Calculated properties

When the reaction CH3Br* → CH3* + Br* on Si-terminated C49-TiSi2(021) (axes a < c < b) is calculated with optB88-vdW//rev-vdW-DF2 (remark: the same calculation in rev-vdW-DF2 missed its lab check), the activation barrier from the adsorbed reactant is 0.56 eV and the energy of the transition state relative to the gas-phase reactant is 0.14 eV.
When CH3CH* → CH2CH* + H* on Ru(10-15) is calculated with r²SCAN+rVV10//rev-vdW-DF2 (remark: the same calculation in rev-vdW-DF2 missed its lab check), the activation barrier from the adsorbed reactant is 0.22 eV.
We ran RPBE//rev-vdW-DF2 on CH3CHCH2* → CH2CHCH2* + H* on the Al-terminated θ-CuAl2(001) surface and found that its activation barrier from the adsorbed reactant is 1.32 eV and its energy of the transition state relative to the gas-phase reactant is 0.87 eV.
We ran optB88-vdW//rev-vdW-DF2 on MoH* + * → Mo* + H* on Mo(110), with * a surface site (remark: the same calculation in rev-vdW-DF2 missed its lab check) and found that its activation barrier from the adsorbed reactant is 0.12 eV.
When the reaction CCCO* → C2* + CO* on Rh(211) is calculated with rev-vdW-DF2 (remark: this method missed its lab check), the activation barrier from the adsorbed reactant is 0.51 eV.
When the reaction HCOOH* → CHOH* + O* on Ir(111) is calculated with rev-vdW-DF2 (remark: this method missed its lab check), the activation barrier from the adsorbed reactant is 0.90 eV and the energy of the transition state relative to the gas-phase reactant is 0.16 eV.
When the formation of Mo(NH3)F3* and F* from Mo(NH3)F4* on the Mo/N-terminated β-Mo2N(001) slab is calculated with optB88-vdW//rev-vdW-DF2 (remark: the same calculation in rev-vdW-DF2 missed its lab check), the activation barrier from the adsorbed reactant is 1.05 eV.
We ran optB88-vdW//rev-vdW-DF2 on cyclo[CH(SiCl3)CHCHCHCH]* ⟶ (Cp)* + SiCl3* on CoSi(100) with mixed Co/Si termination (remark: the same calculation in rev-vdW-DF2 missed its lab check) and found that its activation barrier from the adsorbed reactant is 1.22 eV and its energy of the transition state relative to the gas-phase reactant is -0.37 eV.
When the formation of iPr-amd* and SiH* from SiHN(C(CH3)(NCH(CH3)2))(CH(CH3)2)* on the (0001) surface of cobalt (iPr-amd: N,N'-diisopropylacetamidinate) is calculated with rev-vdW-DF2 (remark: this method missed its lab check), the activation barrier from the adsorbed reactant is 0.35 eV.
We ran rev-vdW-DF2 on F–H bond scission of HF* to F* + H* over the Al/Ni termination of NiAl(110) (remark: this method missed its lab check) and found that its activation barrier from the adsorbed reactant is 0.11 eV and its energy of the transition state relative to the gas-phase reactant is -0.13 eV.
When the dissociation of adsorbed SiBr2N(CH3)2 into adsorbed N(CH3)2 and SiBr2 on the Si-terminated (112) surface of tetragonal MoSi2 is calculated with RPBE//rev-vdW-DF2, the activation barrier from the adsorbed reactant is 0.17 eV.